Simulation summary

BiAs3 [Pmm2]; r²SCAN+rVV10; ρλ along the worst axis 160 ×10⁻¹⁶ Ω m²
CuAu4 [C2/m]; r2SCAN meta-GGA; nearest-neighbour Cu–Au distance 2.67 angstrom
GdYO2Te [I4mm]; r2SCAN meta-GGA; Néel temperature TN 4.1 K; MFA critical temperature Tc 10 K; Weiss constant θ -9.4 K; spin-wave bandwidth 0.81 meV; maximum magnon velocity 0.30 km s⁻¹
tetragonal Pt3Al [P4/mbm]; r2SCAN meta-GGA; nearest-neighbour Pt–Al distance 2.54 angstrom
half-Heusler VCoSn; r²SCAN shifted to the HSE06 gap; long-wavelength index of refraction 4.91; ion-clamped dielectric constant 24.1; n(589 nm) 7.07; direct absorption onset at α = 1 μm⁻¹ 1.81 eV; calculated absorption onset relative to the band gap 0.49 eV; direct absorption onset at α = 10 μm⁻¹ 1.81 eV
Mg8Pd2Zn [C2/m]; r2SCAN meta-GGA; colour parameter L* 91; CIELAB a* 1; b* 3; CIELAB chroma C* 3
MoAl3 [Immm]; r2SCAN meta-GGA; density of electronic states at εF 0.33 per eV per atom
C11H11IN2O2 [P-1]; r²SCAN + SOC; spin splitting of the valence band 0.00 meV; coefficient α of the SOC-induced valence-band spin splitting 0.00 eV Å; conduction band spin-splitting energy 0.00 meV; spin-splitting strength α in the conduction band 0.00 eV Å
Ba2Zn4InSi3 [P-4m2]; r2SCAN meta-GGA; interband ε2 at 3 eV 20; interband ε2 at 5 eV 6.4
TaNb12In3 [Pmmm]; r2SCAN meta-GGA; mean Ta Bader volume 19.9 Å3; mean Nb Bader volume 17.9 Å3; mean In Bader volume 21.1 Å3
Mg2Ag7 [Cmcm]; r2SCAN meta-GGA; volume per atom 17 Å³/atom
La3Mg3Ni2 [C2/m]; r2SCAN meta-GGA; heat of formation -0.2 eV/atom